First-principles data

Formula  Case  Method  Remark  Theoretical band gap (counting any defect levels) [eV]
tetragonal (P42/nmc) ZrO2 with Gd on 6.25% of the cation sites, Sc on 6.25% of the cation sites and compensating vacancies on 3.12% of the O sites  stress-free, one quasi-random Zr28Gd2Sc2O62 cell  PBEsol  not checked against measurements; 4f levels left out  3.9